Calculated properties

We ran PBEsol on HSE06 geometries on Y$_\text{Hf}$ in monoclinic HfO$_{2}$ (charge +1, spin 1, about C1 symmetry, nucleus: Hf with 7 O at 2.04 to 2.22 Å, 2.14 Å from the atom with the most spin) (remark: a lower, rearranged state exists) and found that its ∫(ρ↑ − ρ↓) dV over the atom's Voronoi cell is -0.010 electrons.